Simulation summary

r²SCAN gives a (111)-oriented VOs surface [#221] (a half layer of Os termination above V) an E_vac − EF of 4.31 eV. r²SCAN predicts that a (010)-oriented LaRhIn₂ surface [#63] (La termination above 2 In) has an E_vac − EF of 3.11 eV. r²SCAN+rVV10 predicts that the (0001) surface of Ca5Sb3 [P63/mcm] (ending in half a plane of Ca over Ca3Sb3) has an E_vac − EF of 2.27 eV. r²SCAN predicts that the (100) surface of Th2FeB10 [Pbam] (ending in half a plane of B over B and Fe) has an E_vac − EF of 4.76 eV.